Q: What does derived from HSE06, and from the study of a defect (r2SCAN, against HSE06's band edges) give for Cr at the Si position (CrSi) in 4H-SiC (P6₃mc)?
A: The distance of Cr's acceptor level from the nearer band edge is 0.46 eV.